DFT results

| crystal | case | method | remark | ⁷¹Ga quadrupole coupling constant (C_Q) [MHz] | EFG asymmetry parameter η |
|---|---|---|---|---|---|
| amorphous InGaZnO4 (cooled at 3 K/ps) | Ga atom (with a share of the trapped electrons; neighbours O at 1.90, 1.91 and 1.95 Å; nearest metal In at 2.73 Å; 2.55 Å from the defect) at an O vacancy holding one H (charge -1; as H on metal; the missing O was bonded to 3 Ga; nearest metals Ga at 1.9 Å, Ga at 2.4 Å, Ga at 2.5 Å, Ga at 2.7 Å and Zn at 3.4 Å) | LAK on r2SCAN geometries | such values missed their lab check; a learned potential made the glass; it may ionize in a larger cell; metals trap two of the electrons, and in HSE06 such forms are almost never as stable as charge +1; the sign means little, as η is near 1 | -16.0 | 0.99 |